Calculated properties

DFT-PBEsol predicts that Th3SiC (space group Cmcm) has a calculated band gap E_g of 0.00 eV.